Computed values

According to HSE06 hybrid DFT, AgP$_{15}$ (1$\bar{1}$1) (P$\bar{1}$) (outermost layer 3 P, subsurface 3 P and 3 P, from the bulk band edges) has an EA of 3.91 eV.

At the HSE06 hybrid DFT level, Sr$_{5}$Si$_{2}$N$_{6}$ (11$\bar{1}$) (C2/c) (outermost layer Sr, subsurface N, from the bulk band edges) shows an EA of -0.14 eV.

According to r2SCAN meta-GGA, YBi(AsO$_{4}$)$_{2}$ (100) (I$\bar{4}$m2) (outermost layer 2 O, subsurface YBiAs$_{2}$O$_{4}$, from the bulk band edges) has an EA of 3.45 eV.

At the r2SCAN meta-GGA level, the (100) surface of Ca3InP3 (Pnma) (ending in half a plane of P over Ca, Ca, P, Ca, InP, InP, Ca, P, Ca, Ca and 2 P, from the bulk band edges) shows an EA of 2.30 eV.